First-principles data

vdW-DF-cx predicts that tetragonal Li2BaTa2O7 (I4/mmm, #139) has a m_e* of 0.42 m_0.

mBJ predicts that rhombohedral MgZnSn2O6 (R3, #146) has a m_e* of 0.35 m_0.

DFT-PBEsol gives tetragonal HfTiO4 (P-421m, #113) (remark: doubtful) a m_e* of 3.47 m_0.

PBE+U gives orthorhombic Ba2SrTi3O9 (Cmmm, #65) (at a pressure of 4 GPa) a m_e* of 0.64 m_0.

DFT-PBE predicts that InGaO3 (Cm) (+3.6% biaxial strain in the (001) plane, other dimensions held) has a m_e* of 0.17 m_0.

optB88-vdW predicts that monoclinic ScInSi2O7 (C2, #5) has a m_e* of 0.54 m_0.

DFT-PBE predicts that β-cristobalite SiO2 (Fd-3m, #227) (+3.6% uniaxial deformation along [001]) has a m_e* of 1.42 m_0. Experimentally, SiO2 (amorphous) has an electron mass of 0.5 m_e (film, tunnelling effective mass, thermally grown thin oxide, Fowler-Nordheim tunnelling).

TASK gives orthorhombic In2Ga2AlN5 (C2221, #20) (+0.5% uniaxial deformation along [010]) a m_e* of 0.17 m_0.

DFT (LDA) gives BeBrCl (Pbam) (-3% uniaxial strain along [001]) a m_e* of 0.52 m_0.

DFT-PBEsol predicts that cubic KTaO3 (+1.6% equibiaxial strain in (111)) (remark: doubtful: the result may have an error that comes from the set-up or the analysis) has a m_e* of 0.40 m_0. Experiment gives unstrained KTaO3 (perovskite, Pm-3m) an electron mass of 0.69 m_e.

r2SCAN+rVV10 gives monoclinic AuP2SbSe6 (C2, #5) a m_e* of 0.70 m_0.

mBJ predicts that tetragonal Pb2ZrTiO6 (P4/mmm, #123) (at a pressure of 6 GPa) (remark: doubtful) has a m_e* of 1.00 m_0.

DFT-PBE predicts that AlBN2 (P-4m2) (+2% biaxial strain in the (110) plane) (remark: doubtful) has a m_e* of 0.43 m_0.

rev-vdW-DF2 gives InScO3 (P63/mmc) (+1.5% biaxial strain in the (0001) plane, other dimensions held) a m_e* of 0.29 m_0.

WC gives thenardite (Na2SO4) (Fddd) (+4.5% biaxial strain in the (001) plane, other dimensions held) a m_e* of 0.52 m_0.

DFT (LDA) gives trigonal Ga5Al3Se8 (P3m1, #156) a m_e* of 0.45 m_0.

DFT-PBEsol predicts that trigonal Mg2Zn2S3Se (P3m1, #156) (+1.6% equibiaxial strain in (10-10)) has a m_e* of 0.19 m_0.

LAK predicts that tetragonal Sr2TiSnO6 (P4/mmm, #123) (remark: doubtful) has a m_e* of 0.71 m_0.

DFT-PBEsol predicts that trigonal GaAl2P3 (P3m1, #156) (-0.5% equibiaxial strain in (11-20)) (remark: doubtful) has a m_e* of 0.34 m_0.

PBE+D3(BJ) gives monoclinic GaAlSe3 (Cm, #8) a m_e* of 0.19 m_0.

GLLB-SC gives Ge3Si3N8 (Pm) a m_e* of 0.36 m_0.

DFT-PBE gives monoclinic SnGeSiN4 (Pm, #6) (+1.5% equibiaxial strain in (100)) a m_e* of 0.25 m_0.

MS2 predicts that orthorhombic ZrHfO4 (P21212, #18) has a m_e* of 1.38 m_0.

DFT-PBEsol predicts that tetragonal BaCaW2O8 (I-4, #82) (at a pressure of 15 GPa) has a m_e* of 2.10 m_0.